We ran HSE06 hybrid DFT on Al<sub>2</sub>GeTe (I-42d) and found that its calculated energy gap is 1.61 eV.